Simulation summary

1. CaP6N12H4 in Cmce: DFT-r2SCAN square root of the a-axis mean-square displacement of N at 298 K 0.081 Å, b-axis RMS displacement of N at 298 K 0.075 Å, rms thermal displacement of N atoms parallel to c at 298 K 0.077 Å, square root of the a-axis mean-square displacement of H at 298 K 0.117 Å, b-axis RMS displacement of H at 298 K 0.229 Å, rms thermal displacement of H atoms parallel to c at 298 K 0.131 Å
2. SiTe in #36: r2SCAN+rVV10 square root of the a-axis mean-square displacement of Si at 298 K 0.100 Å, b-axis RMS displacement of Si at 298 K 0.129 Å, rms thermal displacement of Si atoms parallel to c at 298 K 0.109 Å, square root of the a-axis mean-square displacement of Te at 298 K 0.099 Å, b-axis RMS displacement of Te at 298 K 0.132 Å, rms thermal displacement of Te atoms parallel to c at 298 K 0.143 Å
3. RbBaPS<sub>4</sub> in #62: r2SCAN+rVV10 square root of the a-axis mean-square displacement of Rb at 298 K 0.229 Å, b-axis RMS displacement of Rb at 298 K 0.159 Å, rms thermal displacement of Rb atoms parallel to c at 298 K 0.184 Å, square root of the a-axis mean-square displacement of Ba at 298 K 0.117 Å, b-axis RMS displacement of Ba at 298 K 0.128 Å, rms thermal displacement of Ba atoms parallel to c at 298 K 0.114 Å
4. MnTi<sub>2</sub>O<sub>5</sub> in #15: r2SCAN+U square root of the a-axis mean-square displacement of O at 298 K 0.079 Å, b-axis RMS displacement of O at 298 K 0.073 Å, rms thermal displacement of O atoms parallel to c at 298 K 0.077 Å
5. SnS in P212121: r2SCAN+rVV10 square root of the a-axis mean-square displacement of Sn at 298 K 0.134 Å, b-axis RMS displacement of Sn at 298 K 0.133 Å, rms thermal displacement of Sn atoms parallel to c at 298 K 0.135 Å, square root of the a-axis mean-square displacement of S at 298 K 0.126 Å, b-axis RMS displacement of S at 298 K 0.132 Å, rms thermal displacement of S atoms parallel to c at 298 K 0.125 Å
6. La<sub>2</sub>CuAlS<sub>5</sub> in #36: DFT-r2SCAN square root of the a-axis mean-square displacement of La at 298 K 0.072 Å, b-axis RMS displacement of La at 298 K 0.100 Å, rms thermal displacement of La atoms parallel to c at 298 K 0.086 Å, square root of the a-axis mean-square displacement of Cu at 298 K 0.097 Å, b-axis RMS displacement of Cu at 298 K 0.107 Å, rms thermal displacement of Cu atoms parallel to c at 298 K 0.175 Å
7. Ba<sub>2</sub>Sr<sub>2</sub>Y<sub>2</sub>Cu<sub>6</sub>O<sub>13</sub> in #42: DFT-r2SCAN square root of the a-axis mean-square displacement of Y at 298 K 0.066 Å, b-axis RMS displacement of Y at 298 K 0.069 Å, rms thermal displacement of Y atoms parallel to c at 298 K 0.077 Å, square root of the a-axis mean-square displacement of Cu at 298 K 0.074 Å, b-axis RMS displacement of Cu at 298 K 0.070 Å, rms thermal displacement of Cu atoms parallel to c at 298 K 0.091 Å
8. GaOCl in #59: r2SCAN+rVV10 square root of the a-axis mean-square displacement of Ga at 298 K 0.073 Å, b-axis RMS displacement of Ga at 298 K 0.068 Å, rms thermal displacement of Ga atoms parallel to c at 298 K 0.105 Å, square root of the a-axis mean-square displacement of O at 298 K 0.083 Å, b-axis RMS displacement of O at 298 K 0.070 Å, rms thermal displacement of O atoms parallel to c at 298 K 0.106 Å
9. KLaTe2 in R-3m: r2SCAN+rVV10 rms thermal displacement of K atoms parallel to c at 298 K 0.134 Å, rms thermal displacement of K atoms normal to the c axis at 298 K 0.149 Å, rms thermal displacement of La atoms parallel to c at 298 K 0.123 Å, rms thermal displacement of La atoms normal to the c axis at 298 K 0.101 Å, rms thermal displacement of Te atoms parallel to c at 298 K 0.117 Å, rms thermal displacement of Te atoms normal to the c axis at 298 K 0.113 Å
10. Mg<sub>30</sub>NiVO<sub>32</sub> in #123: r2SCAN+U rms thermal displacement of O atoms parallel to c at 298 K 0.063 Å, rms thermal displacement of O atoms normal to the c axis at 298 K 0.063 Å
11. SrCa2CuF8 in P-1: DFT-r2SCAN square root of the a-axis mean-square displacement of Sr at 298 K 0.086 Å, b-axis RMS displacement of Sr at 298 K 0.088 Å, rms thermal displacement of Sr atoms parallel to c at 298 K 0.092 Å, square root of the a-axis mean-square displacement of Ca at 298 K 0.091 Å, b-axis RMS displacement of Ca at 298 K 0.096 Å, rms thermal displacement of Ca atoms parallel to c at 298 K 0.090 Å
12. BaGa<sub>2</sub>Se<sub>2</sub>S<sub>2</sub> in #66: r2SCAN+rVV10 square root of the a-axis mean-square displacement of Se at 298 K 0.101 Å, b-axis RMS displacement of Se at 298 K 0.101 Å, rms thermal displacement of Se atoms parallel to c at 298 K 0.124 Å, square root of the a-axis mean-square displacement of S at 298 K 0.106 Å, b-axis RMS displacement of S at 298 K 0.123 Å, rms thermal displacement of S atoms parallel to c at 298 K 0.109 Å
13. La<sub>3</sub>(BO<sub>3</sub>)S<sub>3</sub> in #2: DFT-r2SCAN square root of the a-axis mean-square displacement of O at 298 K 0.097 Å, b-axis RMS displacement of O at 298 K 0.108 Å, rms thermal displacement of O atoms parallel to c at 298 K 0.098 Å, square root of the a-axis mean-square displacement of S at 298 K 0.092 Å, b-axis RMS displacement of S at 298 K 0.089 Å, rms thermal displacement of S atoms parallel to c at 298 K 0.088 Å
14. olivine-type Mg<sub>2</sub>SiSe<sub>4</sub>: DFT-r2SCAN square root of the a-axis mean-square displacement of Se at 298 K 0.101 Å, b-axis RMS displacement of Se at 298 K 0.102 Å, rms thermal displacement of Se atoms parallel to c at 298 K 0.092 Å
15. KCo2Se2 in I4/mmm: DFT-r2SCAN rms thermal displacement of K atoms parallel to c at 298 K 0.159 Å, rms thermal displacement of K atoms normal to the c axis at 298 K 0.136 Å, rms thermal displacement of Co atoms parallel to c at 298 K 0.118 Å, rms thermal displacement of Co atoms normal to the c axis at 298 K 0.098 Å, rms thermal displacement of Se atoms parallel to c at 298 K 0.104 Å, rms thermal displacement of Se atoms normal to the c axis at 298 K 0.099 Å
16. Ni<sub>3</sub>Te<sub>2</sub> in #11: DFT-r2SCAN square root of the a-axis mean-square displacement of Ni at 298 K 0.097 Å, b-axis RMS displacement of Ni at 298 K 0.099 Å, rms thermal displacement of Ni atoms parallel to c at 298 K 0.099 Å, square root of the a-axis mean-square displacement of Te at 298 K 0.085 Å, b-axis RMS displacement of Te at 298 K 0.084 Å, rms thermal displacement of Te atoms parallel to c at 298 K 0.085 Å
17. SrSnTeO<sub>6</sub> in #149: DFT-r2SCAN rms thermal displacement of O atoms parallel to c at 298 K 0.095 Å, rms thermal displacement of O atoms normal to the c axis at 298 K 0.087 Å
18. Cs<sub>2</sub>BeF<sub>4</sub> in #62: DFT-r2SCAN square root of the a-axis mean-square displacement of Cs at 298 K 0.142 Å, b-axis RMS displacement of Cs at 298 K 0.140 Å, rms thermal displacement of Cs atoms parallel to c at 298 K 0.141 Å, square root of the a-axis mean-square displacement of Be at 298 K 0.127 Å, b-axis RMS displacement of Be at 298 K 0.125 Å, rms thermal displacement of Be atoms parallel to c at 298 K 0.125 Å
19. Pd5ZnP in P4/mmm: DFT-r2SCAN rms thermal displacement of Pd atoms parallel to c at 298 K 0.081 Å, rms thermal displacement of Pd atoms normal to the c axis at 298 K 0.085 Å, rms thermal displacement of Zn atoms parallel to c at 298 K 0.095 Å, rms thermal displacement of Zn atoms normal to the c axis at 298 K 0.098 Å, rms thermal displacement of P atoms parallel to c at 298 K 0.080 Å, rms thermal displacement of P atoms normal to the c axis at 298 K 0.072 Å
20. Fe<sub>2</sub>V(PO<sub>4</sub>)<sub>3</sub> in #15: r2SCAN+U square root of the a-axis mean-square displacement of Fe at 298 K 0.068 Å, b-axis RMS displacement of Fe at 298 K 0.078 Å, rms thermal displacement of Fe atoms parallel to c at 298 K 0.071 Å, square root of the a-axis mean-square displacement of V at 298 K 0.065 Å, b-axis RMS displacement of V at 298 K 0.073 Å, rms thermal displacement of V atoms parallel to c at 298 K 0.065 Å
21. MgSb<sub>2</sub>O<sub>6</sub> in #136: DFT-r2SCAN rms thermal displacement of Mg atoms parallel to c at 298 K 0.059 Å, rms thermal displacement of Mg atoms normal to the c axis at 298 K 0.071 Å, rms thermal displacement of Sb atoms parallel to c at 298 K 0.045 Å, rms thermal displacement of Sb atoms normal to the c axis at 298 K 0.052 Å, rms thermal displacement of O atoms parallel to c at 298 K 0.062 Å, rms thermal displacement of O atoms normal to the c axis at 298 K 0.075 Å
22. Cr<sub>4</sub>V<sub>2</sub>O<sub>9</sub> in #165: r2SCAN+U rms thermal displacement of Cr atoms parallel to c at 298 K 0.056 Å, rms thermal displacement of Cr atoms normal to the c axis at 298 K 0.054 Å, rms thermal displacement of V atoms parallel to c at 298 K 0.056 Å, rms thermal displacement of V atoms normal to the c axis at 298 K 0.056 Å, rms thermal displacement of O atoms parallel to c at 298 K 0.068 Å, rms thermal displacement of O atoms normal to the c axis at 298 K 0.065 Å
23. MoCr<sub>2</sub>Si<sub>6</sub> in #21: DFT-r2SCAN square root of the a-axis mean-square displacement of Si at 298 K 0.062 Å, b-axis RMS displacement of Si at 298 K 0.061 Å, rms thermal displacement of Si atoms parallel to c at 298 K 0.060 Å
24. Na2Mn(SO4)2·4H2O in P21/c: r2SCAN+U square root of the a-axis mean-square displacement of O at 298 K 0.129 Å, b-axis RMS displacement of O at 298 K 0.136 Å, rms thermal displacement of O atoms parallel to c at 298 K 0.133 Å